r2SCAN with HSE06 band edges run on Cu2HgGeSeS3 [Cm], F on S's site, site 4b at 0.35 0.28 0.22 finished: transition level above valence band (+1/0) = 0.94 eV, transition level below conduction band (+1/0) = 0.01 eV
r2SCAN with HSE06 band edges run on La3AlO6 [Cmc21], Fe on Al's site finished: unpaired electrons (charge +3) = 2, unpaired electrons (charge +2) = 3, unpaired electrons (charge +1) = 4, unpaired electrons (charge 0) = 5, unpaired electrons (charge -1) = 4, unpaired electrons (charge -2) = 3
HSE06 run on Ca₂Sb₂S₅ [P2₁/c, monoclinic], antimony interstitial (remark: further charges may be stable) finished: transition level above valence band (+3/+2) = 0.28 eV, transition level below conduction band (+3/+2) = 1.86 eV, transition level above valence band (+2/+1) = 1.18 eV, transition level below conduction band (+2/+1) = 0.96 eV, transition level above valence band (+1/0) = 1.57 eV, transition level below conduction band (+1/0) = 0.57 eV
r2SCAN with HSE06 band edges run on DyPS₄ [I4₁/acd, tetragonal], dysprosium vacancy defect, site 8a at 0 0.25 0.38 (remark: further charges may be stable; 4f levels left out) finished: transition level above valence band (+1/-1) = 1.18 eV, transition level below conduction band (+1/-1) = 2.03 eV, transition level above valence band (-1/-2) = 1.47 eV, transition level below conduction band (-1/-2) = 1.74 eV, transition level above valence band (-2/-3) = 1.53 eV, transition level below conduction band (-2/-3) = 1.68 eV
r2SCAN run on YAgSn [P6₃mc, hexagonal], (0001) face, half a plane of Y termination above Sn finished: work function = 2.7 eV
r2SCAN run on Ag₃SbO₄ [P4₁22, tetragonal], (100) face, Ag termination above Ag and Sb, from the bulk band edges finished: electron affinity = 5.5 eV
r2SCAN with HSE06 band edges run on rhombohedral Al₄C₃, carbon vacancy defect, site 6c at 0 0 0.22 (remark: further charges may be stable) finished: emission width at 300 K (hole capture at charge +1) = 0.40 eV
HSE06 run on CdSe₀.₆₂₅Te₀.₃₇₅ [P6₃mc, hexagonal], substitutionally disordered alloy finished: calculated band gap = 1.4 eV
r2SCAN run on V₉Te₈ [P1, triclinic], (100) face, 2 Te termination above V finished: mean surface energy = 0.27 J/m², mean tensile surface stress averaged over directions = 0.4 N/m
r2SCAN run on Cu6Sn5 [C2/c], (132) surface, ending in Cu6Sn5 over Cu6Sn5 finished: work function = 4.5 eV
r2SCAN run on Nb₀.₇₅Ta₀.₂₅FeP [Pnma, orthorhombic], substitutionally disordered alloy finished: volume = 13 Å³/atom
r2SCAN+rVV10 run on La₄N₂Se₃ [C2/c, monoclinic], (110) face, Se termination above La finished: outer atoms move out from slab middle (Se) = -0.02 Å
HSE06 run on SrNbVO₆ [P3, trigonal], (112̄0) face, O termination above O and O, from the bulk band edges finished: ionization potential = 8.8 eV
r2SCAN with HSE06 band edges run on CaCuSF [P4/nmm, tetragonal], nitrogen-on-sulfur substitution, in the growth that favours it most finished: formation energy with Fermi level at valence band top (charge -1) = 5.02 eV
r2SCAN with HSE06 band edges run on Ti₂FePtSb₂ [I4̄2d, tetragonal], germanium-on-antimony substitution, in the growth that favours it most finished: formation energy with Fermi level in mid gap = 0.24 eV
HSE06 run on monoclinic ZrO₂, titanium interstitial migration, q=+4 finished: migration barrier (along [1 0 1]) = 2.10 eV
r2SCAN with HSE06 band edges run on Sr₆Pd₅O₁₅ [C2, monoclinic], nitrogen-on-oxygen substitution, site 2b at 0 0.32 0.5 finished: transition level above valence band (+1/0) = 0.01 eV, transition level below conduction band (+1/0) = 2.54 eV, transition level above valence band (0/-1) = 1.30 eV, transition level below conduction band (0/-1) = 1.25 eV
r2SCAN with HSE06 band edges run on Li₅TaO₅ [C2/m, monoclinic], carbon-on-oxygen substitution, site 2d at 0 0.5 0.5, in the growth that favours it most (remark: further charges may be stable) finished: formation energy with Fermi level in mid gap = 3.72 eV
HSE06 run on C10H13O11Pr [P-1], (010) surface, ending in 2 H (out of H3O) over HO (out of H3O) and CH3, from the bulk band edges (remark: 4f levels left out) finished: electron affinity = 2.3 eV
PBE0 run on monoclinic HfO2 [P21/c], Lu on Hf's site next to Si on Hf's site (remark: some electrons of Lu_Hf–Si_Hf(-3) may be the host's own; some electrons of Si_Hf(-2) may be the host's own) finished: binding energy (positive if they attract) (Lu_Hf(-1) + Si_Hf(-2) → Lu_Hf–Si_Hf(-3)) = -0.17 eV
r2SCAN run on ErPtSn [P6̄2m, hexagonal], (112̄1) face, PtSn termination above Er and, on the other side, 2 Pt termination above 2 Er finished: mean surface energy = 1.14 J/m², mean tensile surface stress averaged over directions = 1.7 N/m
HSE06 run on Gd2Ti2O7 [Cmc21], (110) surface, ending in O over Ti, from the bulk band edges finished: ionization potential = 7.3 eV
r2SCAN run on Nb₃AlC [Cmcm, orthorhombic], (130) face, Al termination above 3 Nb finished: tensile surface stress averaged over directions = 2.1 N/m
r2SCAN run on Mn₅B₆ [Cmmm, orthorhombic], (001) face, Mn₂B₄ termination above Mn₃B₂ and, on the other side, Mn₃B₂ termination above Mn₂B₄ finished: mean surface energy = 3.08 J/m², mean tensile surface stress averaged over directions = 0.1 N/m
r2SCAN run on anatase TiO₂, tantalum interstitial migration, q=+5 (remark: In r2SCAN a form with the displaced host atom further from the guest, or the host further rearranged, lies up to 0.3 eV below the lowest compact form) finished: migration barrier (in all three dimensions) = 2.26 eV
r2SCAN run on Lu₂MoO₆ [I4̄2m, tetragonal], (102) face, O (out of LuO₂) termination above LuO (out of LuO₂) and MoO₂ finished: surface energy = 0.9 J/m2
HSE06 run on CuRuF6 [P-1], (10-1) surface, ending in half a plane of F over 2 F and CuRu, from the bulk band edges finished: electron affinity = 5.8 eV
r2SCAN with HSE06 band edges run on zinc-blende ZnS, sulfur vacancy defect finished: unpaired electrons (charge +2) = 0.00, unpaired electrons (charge 0) = 0.00, unpaired electrons (charge -1) = 1, unpaired electrons (charge -2) = 0.00
HSE06 run on Ag₂O₃ [Fdd2, orthorhombic], thulium-on-silver substitution (remark: further charges may be stable; 4f levels left out) finished: transition level above valence band (+2/0) = 0.94 eV, transition level below conduction band (+2/0) = 0.81 eV
HSE06 run on fergusonite LaNbO4 [C2/c], (010) surface, ending in 2 O over La, from the bulk band edges finished: electron affinity = 2.5 eV
r2SCAN+rVV10 run on BaLaAgS₃ [Cmcm, orthorhombic], (001) face, half a plane of BaAgS termination above S finished: outer atoms move out from slab middle (Ba) = -0.64 Å, outer atoms move out from slab middle (S) = 0.08 Å, outer atoms move out from slab middle (Ag) = -0.13 Å
HSE06 run on LaIr₃Si₇ [R3̄c, rhombohedral], (101̄1) face, Si termination above IrSi, from the bulk band edges finished: electron affinity = 3.8 eV